Simulation summary

When Cs12PaO7 [R-3] is calculated with r2SCAN+rVV10, the mean Bader atomic volume of cesium is 60.5 Å^3, the mean Bader atomic volume of protactinium is 16.0 Å^3 and the mean Bader atomic volume of oxygen is 18.9 Å^3.
When Cu2C2N3H2Br2 [No. 15] is calculated with r2SCAN meta-GGA, the E_hull is 151 meV atom⁻¹, the E_coh is 4.18 eV/atom and the mass density is 3.69 g/cm3.
When BaMoF5 [C2/c] is calculated with r2SCAN+U, the rigidity modulus is 16.2 GPa, the Young's modulus of elasticity is 44.3 GPa, the Poisson ratio is 0.37, the mass density is 3.98 g/cm3, the bulk modulus B is 54.5 GPa and the universal elastic anisotropy (A_U) is 18.
When LaCu9Zn2 [I41/amd] is calculated with r2SCAN meta-GGA, the CIELAB lightness L* is 83, the CIELAB a* is 8, the b* coordinate in CIELAB colour space is 7 and the metric chroma C*_ab is 11.